compound, space group, theory, mean Se–neighbor distance (8 nearest neighbors) [Å]
Rb3FrTeSe, I2_12_12_1, r²SCAN, 3.596